HSE gives InScY2N4 [C2, no. 5] a calculated band gap Eg of 1.85 eV.
r²SCAN gives Ni2PdCoFe4 [I4/mmm, no. 139] a calculated band gap Eg of 0.00 eV.
HSE gives Co3Fe5 [Pmm2] a calculated band gap Eg of 0.00 eV.
r²SCAN0 gives Sn2SSe3 [Cm, no. 8] a calculated band gap Eg of 3.30 eV.
rVV10 predicts that C4H10F4GeS2 [P21/c, no. 14] (under 4.5 GPa) has a calculated band gap Eg of 4.14 eV.
HSE gives MoPb3O6 [C2/m, no. 12] a calculated band gap Eg of 1.99 eV.
r²SCAN gives WNb2Co [R-3m] a calculated band gap Eg of 0.00 eV.
HSEsol gives Cr10WRe [P-1, no. 2] (+1% equibiaxial strain in (001)) a calculated band gap Eg of 0.00 eV.
r²SCAN predicts that VLiCs2I6 [P-3m1, no. 164] (+3% strain applied along the [0001] axis) has a calculated band gap Eg of 0.00 eV.
OFR2 predicts that Pb6PtSr [P4/mmm, no. 123] has a calculated band gap Eg of 0.00 eV.
GGA-PBEsol predicts that L10 GaMn (+1% strain applied along the [110] axis) (remark: not the ground state) has a calculated band gap Eg of 0.00 eV.
optB86b-vdW gives PtRh6 [C2/m, no. 12] a calculated band gap Eg of 0.00 eV.
GGA-PBEsol predicts that Ca3Mg [Cmcm] (+1.5% uniaxial strain along [001]) has a calculated band gap Eg of 0.00 eV.
HSE gives AlInPAs [P3m1, no. 156] a calculated band gap Eg of 1.59 eV.
HSE predicts that Ga5AsSb4 [I-4, no. 82] (-0.75% equibiaxial strain in (110)) has a calculated band gap Eg of 0.85 eV. Measurements on unstrained GaAs0.2Sb0.8 (alloy, F-43m) find a band gap of 0.68 eV (polycrystal, 300 K, optical).
DFT-LDA gives AlPt2Ti [P4/mmm, no. 123] a calculated band gap Eg of 0.00 eV.
HLE17 predicts that AgZnGaS3 [Cm] has a calculated band gap Eg of 1.63 eV.
HSE gives BiY2C2 [I4/mmm, no. 139] a calculated band gap Eg of 0.00 eV.
TPSSh gives ZnN6 [C2, no. 5] (under 2 GPa) a calculated band gap Eg of 4.19 eV.
GLLB-SC predicts that Ru2As2TeSe [P-1, no. 2] (under 6 GPa) has a calculated band gap Eg of 1.23 eV.
RS-DDH gives PbCO3 [R32, no. 155] (in the BaCO3 lattice) a calculated band gap Eg of 5.02 eV. Experimentally, unstrained PbCO3 (Pnma) has a band gap of 4.4 eV.
HSEsol gives Ta6NbMo5 [Immm] a calculated band gap Eg of 0.00 eV.
HSE gives K2TeO2F4 [I4/m, no. 87] (in the Rb2TeO2F4 lattice) a calculated band gap Eg of 5.33 eV.
HSE predicts that MgSrO4 [C2, no. 5] (+1.5% biaxial (100) strain at constant perpendicular cell length) has a calculated band gap Eg of 4.83 eV.
r²SCAN+rVV10 predicts that Ti4Te5S3 [Cm, no. 8] (in the Hf4Te5S3 lattice) has a calculated band gap Eg of 0.00 eV.
rVV10 predicts that C30H18 [P21/c, no. 14] (under 4 GPa) has a calculated band gap Eg of 2.08 eV.
GAM gives Sn5STe4 [R-3m] a calculated band gap Eg of 0.25 eV.
rVV10 gives C8H6CrS4 [P-1, no. 2] a calculated band gap Eg of 1.77 eV.
TPSS predicts that Cr3Ta3Ge2 [R32, no. 155] has a calculated band gap Eg of 0.00 eV.
HSE06+D3 predicts that C10H10F6ClN2P [C2/m, no. 12] (+4.5% [100]/[010] shear strain) (remark: doubtful: the differences between the cells may be largely numerical noise or rounding) has a calculated band gap Eg of 5.45 eV.
SCAN gives Hg2Cd2MgSe5 [I-4m2, no. 119] a calculated band gap Eg of 0.34 eV.
HSE06+D3(BJ) gives SnZr2HfTe8 [P2/m, no. 10] a calculated band gap Eg of 0.00 eV.